DFT results

r2SCAN+rVV10 gives perovskite SrZrO3 with 6 Ba for Sr in 8 formula units (one quasi-random cell, stress-free, space group P21/m) (remark: not checked against measurements; its symmetry isn't settled) an effective coordination number of Sr of 10.5, a largest displacement of Sr from its ideal site of 0.02 Å, a mean bond length of Zr of 2.098 Å, a shortest bond of Zr of 2.081 Å, an effective coordination number of Zr of 6 and a largest displacement of Zr from its ideal site of 0.02 Å.